DFT results

Lu1 O8 P1 Sb1 Y1 (I-4m2), at the lattice parameters of YLuPAsO8
functional: r2SCAN
avg. NN distance r_NN: 1.772 Å
⟨d_NN⟩ (Sb site, 4-fold coordination): 1.833 Å

Mo3 S1 Se7 W1 (P3m1), under 6 GPa
functional: r²SCAN+D3(BJ)
theoretical electronic band gap: 0.53 eV